Within PBEsol, B₄As₃P (Cm, No. 8) is found to have an E_f of -0.12 eV per atom.